DFT results

polar orthorhombic (Pca21) ZrO₂ with Ca on 3.12% of the cation sites and compensating vacancies on 1.56% of the O sites, clamped to the polar phase's (001) plane at +3% biaxial strain, in its own lowest orientation, one quasi-random Zr31CaO63 cell; r²SCAN+rVV10; mean Bader charge on Ca atoms: 1.59 e; mean Bader charge on Zr atoms: 2.69 e; mean Bader charge on O atoms: -1.35 e